First-principles data

intermetallic ScCuGa₂ (space group Cmcm, no. 63) / PET-OMAD-S (machine-learned potential) / volume 15.6 Å³/atom